LaY3Hf4O14 (space group R-3m), (0001) plane strained biaxially by -1.5%
functional: DFT-r2SCAN
average of the two in-plane principal stresses (tension taken as positive): -5.732 GPa

SrTa2O6 (space group P4/mmm)
functional: MACE-MPA-0 (machine-learned potential)
formation energy from the elements: -3.18 eV/atom